DFT results

r2SCAN+U predicts that FeMo3O6 (space group Iba2) has a bulk modulus of 178 GPa. r²SCAN predicts that the (010) surface of ScNb3Mn4Be4 (space group Pmm2) has a surface energy of 2.29 J/m2.